First-principles data

formula  symmetry  method  result
spinel VMg2O4  -  MACE-MPA-0 (machine-learned potential)  volume 11 Å³ per atom
orthorhombic BaSiGe  Amm2, no. 38  GGA-PBEsol  density of states within about 0.4 eV of the Fermi level 0.504 states/eV per atom; energy of mixing from BaSi2 and BaGe2 in the P6/mmm structure 25.92 meV/atom